Simulation summary

A C dopant on an O site in periclase (MgO) (N↑ − N↓ equivalent to 1 μB at q = +3 and 2 μB at q = +2, higher-lying local minimum at q = +2) was studied in HSE06 hybrid DFT (remark: it has rearranged away from the named sites; one charge is never the lowest (negative U); a lower electronic state was found; such values missed their lab check), where its relaxation energy in charge state +3, from the equilibrium geometry of charge state +2 equals 1.53 eV, its Huang–Rhys factor in charge state +3, starting from the geometry of charge state +2 equals 37, its effective phonon energy ħΩ in charge state +3, along the +3/+2 configuration coordinate equals 35 meV, its relaxation energy in charge state +2, from the equilibrium geometry of charge state +3 equals 1.56 eV, its Huang–Rhys factor in charge state +2, starting from the geometry of charge state +3 equals 35 and its effective phonon energy ħΩ in charge state +2, along the +3/+2 configuration coordinate equals 38 meV.

Interstitial F in CaF2 (#225) (net magnetization 1 μB (q = 0), 0 μB (q = -1)) was studied in HISS (remark: such values missed their lab check), where its relaxation energy in charge state 0, from the equilibrium geometry of charge state -1 equals 2.19 eV, its Huang–Rhys factor in charge state 0, starting from the geometry of charge state -1 equals 48, its effective phonon energy ħΩ in charge state 0, along the 0/-1 configuration coordinate equals 42 meV, its relaxation energy in charge state -1, from the equilibrium geometry of charge state 0 equals 2.87 eV, its Huang–Rhys factor in charge state -1, starting from the geometry of charge state 0 equals 69 and its effective phonon energy ħΩ in charge state -1, along the 0/-1 configuration coordinate equals 39 meV.

Within DD-r²SCAN, a defect pair of Ge at a substitutional site and Zn at a substitutional site in diamond cubic Si (net magnetization 1 μB (q = -1), 0 μB (q = -2)) (remark: such values missed their lab check) is found to have a relaxation energy in charge state -1, from the equilibrium geometry of charge state -2 of 0.12 eV, a Huang–Rhys factor in charge state -1, starting from the geometry of charge state -2 of 5.1, an effective phonon energy ħΩ in charge state -1, along the -1/-2 configuration coordinate of 23 meV, a relaxation energy in charge state -2, from the equilibrium geometry of charge state -1 of 0.16 eV, a Huang–Rhys factor in charge state -2, starting from the geometry of charge state -1 of 6.0 and an effective phonon energy ħΩ in charge state -2, along the -1/-2 configuration coordinate of 27 meV.

Within HISS, a defect pair of a P dopant on a Si site and interstitial O in beta-Si3N4 (N↑ − N↓ equivalent to 1 μB at q = -2 and 0 μB at q = -3, higher-lying local minimum at q = -3) (remark: one charge is never the lowest (negative U); such values missed their lab check) is found to have a relaxation energy in charge state -2, from the equilibrium geometry of charge state -3 of 2.08 eV and a relaxation energy in charge state -3, from the equilibrium geometry of charge state -2 of 2.27 eV.

Within HSE06 hybrid DFT, Ti on Hf's site next to interstitial H in monoclinic HfO2 (P21/c) (net spin 1 μB at charge -2 and 2 μB at charge -3) (remark: the pair isn't bound at some charges; such values missed their lab check) is found to have a relaxation energy in charge state -2, from the equilibrium geometry of charge state -3 of 0.99 eV, a Huang–Rhys factor in charge state -2, starting from the geometry of charge state -3 of 18, an effective phonon energy ħΩ in charge state -2, along the -2/-3 configuration coordinate of 49 meV and an effective phonon energy ħΩ in charge state -3, along the -2/-3 configuration coordinate of 45 meV.

Within DD-r²SCAN, a C dopant on an Al site in w-AlN (net magnetization 1 μB (q = +2), 0 μB (q = +1)) (remark: from an extrapolated curve; such values missed their lab check) is found to have a relaxation energy in charge state +2, from the equilibrium geometry of charge state +1 of 2.60 eV.

Within DD-r²SCAN, a P dopant on an O site in β-Ga2O3 (O site, CN = 3 (Ga), d_avg = 1.91 Å, M = 0 μB (q = +1), 1 μB (q = 0), metastable at q = +1) (remark: a lower electronic state was found; one charge is never the lowest (negative U); such values missed their lab check) is found to have a relaxation energy in charge state +1, from the equilibrium geometry of charge state 0 of 2.41 eV.

Interstitial B in BN (#216) (net magnetization 1 μB (q = 0), 0 μB (q = -1)) was studied in DD-r²SCAN (remark: such values missed their lab check), where its relaxation energy in charge state 0, from the equilibrium geometry of charge state -1 equals 0.54 eV, its Huang–Rhys factor in charge state 0, starting from the geometry of charge state -1 equals 3.9, its effective phonon energy ħΩ in charge state 0, along the 0/-1 configuration coordinate equals 131 meV, its relaxation energy in charge state -1, from the equilibrium geometry of charge state 0 equals 0.53 eV, its Huang–Rhys factor in charge state -1, starting from the geometry of charge state 0 equals 3.8 and its effective phonon energy ħΩ in charge state -1, along the 0/-1 configuration coordinate equals 132 meV.

Vanadium (V, which isn't a vacancy) on Si's site next to interstitial H in 4H-SiC (P63mc) (on the quasi-cubic site of Si, net spin 0 μB at charge +2 and 1 μB at charge +1) was studied in HSE06 hybrid DFT (remark: such values missed their lab check), where its relaxation energy in charge state +2, from the equilibrium geometry of charge state +1 equals 0.52 eV, its Huang–Rhys factor in charge state +2, starting from the geometry of charge state +1 equals 10, its effective phonon energy ħΩ in charge state +2, along the +2/+1 configuration coordinate equals 46 meV, its relaxation energy in charge state +1, from the equilibrium geometry of charge state +2 equals 0.46 eV, its Huang–Rhys factor in charge state +1, starting from the geometry of charge state +2 equals 10 and its effective phonon energy ħΩ in charge state +1, along the +2/+1 configuration coordinate equals 39 meV.

The NV center in cubic diamond (C) (net magnetization 2 μB (q = -1), 1 μB (q = -2)) was studied in r2SCAN meta-GGA (remark: such values missed their lab check), where its relaxation energy in charge state -1, from the equilibrium geometry of charge state -2 equals 0.10 eV, its Huang–Rhys factor in charge state -1, starting from the geometry of charge state -2 equals 1.2, its effective phonon energy ħΩ in charge state -1, along the -1/-2 configuration coordinate equals 80 meV, its effective phonon energy ħΩ in charge state -2, along the -1/-2 configuration coordinate equals 83 meV and its spectral width of the emission at T = 0 K (h⁺ capture, initial q = -2) equals 0.20 eV.

A N dopant on an O site in anatase TiO2 (#141) (N↑ − N↓ equivalent to 1 μB at q = +6 and 0 μB at q = +5, higher-lying local minimum at q = +6) was studied in DD-r²SCAN (remark: it has rearranged away from the named sites; one charge is never the lowest (negative U); an unsure charge correction; from an extrapolated curve; such values missed their lab check), where its relaxation energy in charge state +5, from the equilibrium geometry of charge state +6 equals 1.50 eV and its Huang–Rhys factor in charge state +5, starting from the geometry of charge state +6 equals 28.

Within DD-r²SCAN, a defect pair of Ga at a substitutional site and S at a substitutional site in diamond-cubic Ge (#227) (net magnetization 1 μB (q = 0), 0 μB (q = -1)) (remark: it has rearranged away from the named sites; such values missed their lab check) is found to have a relaxation energy in charge state 0, from the equilibrium geometry of charge state -1 of 0.56 eV and a relaxation energy in charge state -1, from the equilibrium geometry of charge state 0 of 0.16 eV.

Within r2SCAN meta-GGA, a Re dopant on an Al site in corundum (Al2O3) (net magnetization 2 μB (q = 0), 1 μB (q = -1)) (remark: a lower electronic state was found; such values missed their lab check) is found to have a relaxation energy in charge state 0, from the equilibrium geometry of charge state -1 of 1.14 eV, a Huang–Rhys factor in charge state 0, starting from the geometry of charge state -1 of 17, an effective phonon energy ħΩ in charge state 0, along the 0/-1 configuration coordinate of 56 meV, a relaxation energy in charge state -1, from the equilibrium geometry of charge state 0 of 1.14 eV, a Huang–Rhys factor in charge state -1, starting from the geometry of charge state 0 of 18 and an effective phonon energy ħΩ in charge state -1, along the 0/-1 configuration coordinate of 54 meV.

A N dopant on an O site in hexagonal La2O3 (N↑ − N↓ equivalent to 1 μB at q = +4 and 2 μB at q = +3, higher-lying local minimum at q = +4) was studied in DD-r²SCAN (remark: may be a broken-symmetry spin state; one charge is never the lowest (negative U); such values missed their lab check), where its relaxation energy in charge state +4, from the equilibrium geometry of charge state +3 equals 1.02 eV, its Huang–Rhys factor in charge state +4, starting from the geometry of charge state +3 equals 37, its effective phonon energy ħΩ in charge state +4, along the +4/+3 configuration coordinate equals 22 meV, its relaxation energy in charge state +3, from the equilibrium geometry of charge state +4 equals 1.11 eV, its Huang–Rhys factor in charge state +3, starting from the geometry of charge state +4 equals 40 and its effective phonon energy ħΩ in charge state +3, along the +4/+3 configuration coordinate equals 23 meV.

A Ge vacancy defect in alpha-quartz GeO2 (#152) (N↑ − N↓ equivalent to 0 μB at q = 0 and 1 μB at q = -1, higher-lying local minimum at q = -1) was studied in r2SCAN meta-GGA (remark: one charge is never the lowest (negative U); from an extrapolated curve; such values missed their lab check), where its relaxation energy in charge state -1, from the equilibrium geometry of charge state 0 equals 1.52 eV and its Huang–Rhys factor in charge state -1, starting from the geometry of charge state 0 equals 82.

A defect pair of a C dopant on an O site and a P dopant on a Si site in low quartz (SiO2) (N↑ − N↓ equivalent to 1 μB at q = +2 and 2 μB at q = +1, higher-lying local minimum at q = +1) was studied in r2SCAN meta-GGA (remark: one charge is never the lowest (negative U); it has rearranged away from the named sites; a lower electronic state was found; the pair isn't bound at some charges; such values missed their lab check), where its relaxation energy in charge state +2, from the equilibrium geometry of charge state +1 equals 1.87 eV and its relaxation energy in charge state +1, from the equilibrium geometry of charge state +2 equals 2.82 eV.

A defect pair of an In dopant on a Ga site and a Ga vacancy defect in alpha-GaN (net magnetization 2 μB (q = +1), 3 μB (q = 0)) was studied in HSE06 hybrid DFT (remark: the same atoms are lower as another defect; may be a broken-symmetry spin state; the spin is unsure; such values missed their lab check), where its relaxation energy in charge state +1, from the equilibrium geometry of charge state 0 equals 0.47 eV, its Huang–Rhys factor in charge state +1, starting from the geometry of charge state 0 equals 13, its effective phonon energy ħΩ in charge state +1, along the +1/0 configuration coordinate equals 28 meV, its relaxation energy in charge state 0, from the equilibrium geometry of charge state +1 equals 0.36 eV, its Huang–Rhys factor in charge state 0, starting from the geometry of charge state +1 equals 11 and its effective phonon energy ħΩ in charge state 0, along the +1/0 configuration coordinate equals 24 meV.

A Pb dopant on a Zn site in zinc-blende ZnS (net magnetization 1 μB (q = +1), 0 μB (q = 0)) was studied in DD-r²SCAN (remark: such values missed their lab check), where its relaxation energy in charge state +1, from the equilibrium geometry of charge state 0 equals 0.42 eV, its Huang–Rhys factor in charge state +1, starting from the geometry of charge state 0 equals 13, its effective phonon energy ħΩ in charge state +1, along the +1/0 configuration coordinate equals 31 meV, its relaxation energy in charge state 0, from the equilibrium geometry of charge state +1 equals 0.48 eV, its Huang–Rhys factor in charge state 0, starting from the geometry of charge state +1 equals 15 and its effective phonon energy ħΩ in charge state 0, along the +1/0 configuration coordinate equals 31 meV.

Within HSE06 hybrid DFT, a Pd dopant on a Zr site in monoclinic ZrO2 (#14) (net magnetization 1 μB (q = +1), 0 μB (q = 0)) (remark: the same atoms are lower as another defect; from an extrapolated curve; such values missed their lab check) is found to have a relaxation energy in charge state +1, from the equilibrium geometry of charge state 0 of 0.99 eV and a Huang–Rhys factor in charge state +1, starting from the geometry of charge state 0 of 27.

Within r2SCAN meta-GGA, a defect pair of a Si dopant on a Ga site and an In vacancy defect in InGaZnO4 (#10) (cation-ordered model, 6-fold O-coordinated In site, mean neighbour distance 2.19 Å, spin moment 2 μB at charge 0 and 1 μB at charge -1) (remark: one charge is never the lowest (negative U); the same atoms are lower as another defect; from an extrapolated curve; such values missed their lab check) is found to have a relaxation energy in charge state 0, from the equilibrium geometry of charge state -1 of 0.37 eV and a Huang–Rhys factor in charge state 0, starting from the geometry of charge state -1 of 8.8.

Within HISS, C on O's site in HfZrO4 (Pc) (on the O site with 2 Hf + 2 Zr neighbours at a mean 2.19 Å, net spin 0 μB at charge +2 and 1 μB at charge +1, in a metastable form at charge +2) (remark: one charge is never the lowest (negative U); such values missed their lab check) is found to have a relaxation energy in charge state +2, from the equilibrium geometry of charge state +1 of 1.48 eV, a Huang–Rhys factor in charge state +2, starting from the geometry of charge state +1 of 41, an effective phonon energy ħΩ in charge state +2, along the +2/+1 configuration coordinate of 31 meV, a relaxation energy in charge state +1, from the equilibrium geometry of charge state +2 of 1.49 eV, a Huang–Rhys factor in charge state +1, starting from the geometry of charge state +2 of 40 and an effective phonon energy ħΩ in charge state +1, along the +2/+1 configuration coordinate of 33 meV.

A vacancy of P in zinc-blende GaP (F-43m) (net spin 0 μB at charge -1 and 1 μB at charge -2) was studied in HSE06 hybrid DFT (remark: one charge is never the lowest (negative U); such values missed their lab check), where its relaxation energy in charge state -1, from the equilibrium geometry of charge state -2 equals 0.32 eV, its Huang–Rhys factor in charge state -1, starting from the geometry of charge state -2 equals 21, its effective phonon energy ħΩ in charge state -1, along the -1/-2 configuration coordinate equals 14 meV, its relaxation energy in charge state -2, from the equilibrium geometry of charge state -1 equals 0.24 eV, its Huang–Rhys factor in charge state -2, starting from the geometry of charge state -1 equals 17 and its effective phonon energy ħΩ in charge state -2, along the -1/-2 configuration coordinate equals 13 meV.

An Au dopant on an In site in bixbyite In2O3 (In sublattice position coordinated by 6 O atoms, mean separation 2.18 Å, total spin magnetization 0 μB (charge state +2), 1 μB (charge state +1)) was studied in HSE06 hybrid DFT (remark: one charge is never the lowest (negative U); such values missed their lab check), where its relaxation energy in charge state +2, from the equilibrium geometry of charge state +1 equals 1.30 eV, its Huang–Rhys factor in charge state +2, starting from the geometry of charge state +1 equals 25, its effective phonon energy ħΩ in charge state +2, along the +2/+1 configuration coordinate equals 50 meV, its relaxation energy in charge state +1, from the equilibrium geometry of charge state +2 equals 1.29 eV, its Huang–Rhys factor in charge state +1, starting from the geometry of charge state +2 equals 32 and its effective phonon energy ħΩ in charge state +1, along the +2/+1 configuration coordinate equals 37 meV.

A Sn dopant on a Zn site in wurtzite ZnO (#186) (net magnetization 0 μB (q = +2), 1 μB (q = +1)) was studied in HISS (remark: from an extrapolated curve; such values missed their lab check), where its relaxation energy in charge state +1, from the equilibrium geometry of charge state +2 equals 0.49 eV and its Huang–Rhys factor in charge state +1, starting from the geometry of charge state +2 equals 11.